At the DFT (r2SCAN) level, MgN₄Nb₂(310) [Fd3̄m] shows a surface energy σ of 1.5 J m⁻².